{"formula": "half-Heusler PdZrGe(110) surface", "case": "t_film = 10.8 Å", "xc": "r2SCAN meta-GGA", "electron affinity χ [eV]": 3.93}
{"formula": "CoRu", "sg": "P3m1", "case": "Mn_Co defect (site 1 of 5), x_Mn = 20%", "xc": "r2SCAN meta-GGA", "remark": "doubtful", "electronic density of states near the Fermi level (within about 0.4 eV) [states/eV per atom]": 0.961, "spin polarization near the Fermi level [%]": -14.11, "net spin magnetisation per cell [μ_B]": 9.763, "largest on-site spin moment [μ_B]": 3.443}
{"formula": "Ti5Se4", "sg": "I4/m", "case": "(110) surface, 13.6 Å film", "xc": "HSE06 hybrid DFT", "remark": "doubtful: it includes the strain energy of another functional's geometry", "surface energy [J/m^2]": 0.54}
{"formula": "ZnLa2BaO5", "sg": "I4/mcm", "case": "Sr_Ba defect, on 1 of 4 sublattice sites", "xc": "DFT-LDA", "remark": "doubtful: it includes the strain energy of another functional's geometry", "ΔE_sub [eV]": 0.28}